DFT results

## monoclinic Pd₇Cu₂Zn₂ (space group C2/m, monoclinic)
r²SCAN results
mean ε2 over 800–2500 nm (interband only, no Drude term): 43

## tetragonal Ta₄CoNi (space group I422, tetragonal)
r²SCAN results
mean ε2 over 800–2500 nm (interband only, no Drude term): 50

## orthorhombic HfTi₂NiIr₂Al₃ (space group Amm2, orthorhombic)
r²SCAN results
mean ε2 over 800–2500 nm (interband only, no Drude term): 34

## tetragonal Ta₄NiAl (space group P4/mcc, tetragonal)
r²SCAN results
mean ε2 over 800–2500 nm (interband only, no Drude term): 42

## hexagonal TbNiIn (space group P-62m, hexagonal)
r²SCAN results
mean ε2 over 800–2500 nm (interband only, no Drude term): 27

## tetragonal Mg₅Ga₃ (space group I4/mcm, tetragonal)
r²SCAN results
mean ε2 over 800–2500 nm (interband only, no Drude term): 73

## Y5W2C7 (space group Cmmm)
r²SCAN results
mean ε2 over 800–2500 nm (interband only, no Drude term): 17

## Ca3PtAl3Si2 (space group P-62m)
r²SCAN results
mean ε2 over 800–2500 nm (interband only, no Drude term): 14

## V4MnFe3 (space group P4/mmm)
r²SCAN results
mean ε2 over 800–2500 nm (interband only, no Drude term): 35

## V2MoFe (space group P4/mmm)
r²SCAN results
mean ε2 over 800–2500 nm (interband only, no Drude term): 38

## orthorhombic ScCoIr₂B₂ (space group Cmmm, orthorhombic)
r²SCAN results
mean ε2 over 800–2500 nm (interband only, no Drude term): 26

## trigonal TlPdTeO₆ (space group P-31c, trigonal)
r²SCAN results
mean ε2 over 800–2500 nm (interband only, no Drude term): 7.4

## tetragonal YTe₂ (space group P4/nmm, tetragonal)
r2SCAN+rVV10 results
mean ε2 over 800–2500 nm (interband only, no Drude term): 1.9

## V5Mn4Rh (space group P4/mmm)
r²SCAN results
mean ε2 over 800–2500 nm (interband only, no Drude term): 35

## orthorhombic SrPtSn₂ (space group Cmcm, orthorhombic)
r²SCAN results
mean ε2 over 800–2500 nm (interband only, no Drude term): 23

## hexagonal Hf₅Sn₃S (space group P6₃/mcm, hexagonal)
r²SCAN results
mean ε2 over 800–2500 nm (interband only, no Drude term): 33